Relaxed structures from a DFT study of the aqueous equilibrium [In(C6H6O7)(H2O)4]⁺ ⇌ [In(C6H5O7)(H2O)4] + H⁺; ligand, in any protonation state: citrate

They can include metastable forms and fragments. Learned potentials proposed many of the starting structures.

A dissolved species (6 C, 14 H, 1 In and 11 O atoms, charge +1, singlet), relaxed in B3LYP-D4 in a continuum of water:
32
pbc="F F F"
In -1.32 1.054 -0.107
O -0.145 -0.658 0.122
C 1.18 -0.532 -0.355
C 1.319 -1.329 -1.684
C 0.736 -2.732 -1.656
O 1.201 -3.65 -2.318
O -0.345 -2.902 -0.915
C 2.148 -1.088 0.699
C 2.109 -0.37 2.022
O 2.678 -1.073 2.997
O 1.651 0.747 2.214
C 1.549 0.941 -0.714
O 0.584 1.792 -0.786
O 2.725 1.219 -0.969
H 2.365 -1.386 -2.008
H 0.754 -0.794 -2.468
H 3.188 -1.029 0.339
H 1.94 -2.153 0.876
O -2.07 0.488 -2.143
O -0.82 1.865 1.919
O -3.185 0.138 0.678
O -2.378 2.967 -0.424
H -3.803 0.763 1.097
H -2.667 1.125 -2.573
H 0.068 1.496 2.147
H -2.654 3.42 0.392
H -3.037 -0.57 1.331
H -1.423 1.586 2.629
H -3.169 2.919 -0.99
H -0.497 -2.019 -0.402
H 2.671 -0.557 3.827
H -1.351 0.324 -2.778

A dissolved species with 12 outer waters (6 C, 38 H, 1 In and 23 O atoms, charge +1, singlet), relaxed in B3LYP-D4 in a continuum of water:
68
pbc="F F F"
In 0.052 1.313 -0.338
O 0.909 -0.637 -0.331
C 2.287 -0.717 -0.65
C 2.449 -1.296 -2.089
C 1.617 -2.531 -2.367
O 1.993 -3.463 -3.057
O 0.39 -2.507 -1.852
C 3.006 -1.629 0.353
C 3.003 -1.146 1.782
O 3.376 -2.075 2.638
O 2.724 -0.003 2.132
C 2.956 0.685 -0.7
O 2.168 1.707 -0.732
O 4.185 0.767 -0.768
H 3.5 -1.512 -2.311
H 2.096 -0.539 -2.81
H 4.062 -1.751 0.065
H 2.561 -2.635 0.327
O -0.456 1.341 -2.491
O 0.635 1.694 1.761
O -1.942 0.519 0.119
O -0.768 3.338 -0.235
H -2.714 1.089 -0.121
H -1.161 2.013 -2.66
H 1.373 1.081 1.982
H -0.133 4.112 -0.116
H -2.111 0.118 1.022
H -0.052 1.621 2.486
H -1.353 3.534 -1.006
H 0.366 -1.698 -1.191
H 3.393 -1.717 3.585
H -0.806 0.473 -2.861
O 0.864 5.356 0.164
H 0.834 5.995 -0.565
H 1.778 4.965 0.134
O -1.16 1.465 3.7
H -1.657 0.681 3.362
H -1.796 2.196 3.692
O -3.638 -3.813 -0.932
H -4.218 -3.961 -0.17
H -2.729 -4.016 -0.606
O 3.48 -1.218 5.124
H 3.016 -1.809 5.739
H 3.035 -0.36 5.223
O -3.442 -1.168 -1.654
H -3.571 -2.115 -1.399
H -2.852 -0.804 -0.966
O -4.136 1.638 -1.016
H -4.368 0.766 -1.388
H -4.929 1.95 -0.554
O -1.018 -4.215 -0.124
H -0.476 -3.833 -0.845
H -0.713 -5.13 -0.026
O -0.176 -2.209 1.68
H -0.475 -2.982 1.154
H 0.243 -1.616 1.012
O -2.403 3.237 -2.396
H -3.172 2.752 -2.014
H -2.756 3.88 -3.029
O -2.207 -0.699 2.438
H -3.016 -1.205 2.605
H -1.483 -1.361 2.226
O -1.445 -0.908 -3.485
H -0.825 -1.597 -3.186
H -2.238 -1.045 -2.905
O 3.231 4.06 0.147
H 3.893 4.38 -0.485
H 2.919 3.197 -0.22
